crystal, space group, system, functional, result, experimental value
Nb, Im3̄m, -, DFT-PBEsol, a 3.272 angstrom; density ρ 8.807 g/cm³; avg. NN distance rNN 2.834 angstrom; shortest bond length from Nb to its first coordination sphere 2.834 angstrom; distance from niobium to the furthest atom in its first coordination sphere 2.834 angstrom, "a = 3.307 Å (bcc, 298 K), density = 8.55 g/cm³ (298 K)"
SrMg₂Sb₂, P3̄m1, -1% biaxial strain in the (0001) plane, DFT-PBEsol, strain along the (0001) plane normal 0.665 %, -